Simulation summary

A Si atom (bonded to 2 H and N, and to 2 O of the surface) of intact adsorbed SiH3(NiPr2) on hydroxylated monoclinic ZrO2(-111), with 4.5 bridging OH per nm² (coverage 0.75 per nm²) was studied in r2SCAN+rVV10 (remark: a bond of the surface opens), where its shortest bond length Si-H equals 1.50 Å, its longest bond length Si-H equals 1.64 Å, its bond length Si-N equals 1.78 Å, its shortest bond length Si-O (to the surface) equals 1.81 Å, its longest bond length Si-O (to the surface) equals 1.83 Å and its height above the adsorbate-free surface's top heavy atom equals 0.8 Å.